DFT results

BiZnO3 (R3, No. 146) by r2SCAN+rVV10 -> computed direct gap E_g^dir 1.48 eV
Ba4Ti3O10 (Fmm2) by r2SCANh -> atomic volume 13.9 Å^3/atom